Simulation summary

Formula & Space group & Functional & Mean atomic volume [A^3/atom] \\
\hline
NaBeN & Cmce & r2SCAN+rVV10 & 10.7 \\
Cd$_{3}$Se$_{4}$Tl$_{2}$ & C222, #21 & HSEsol & 28.0 \\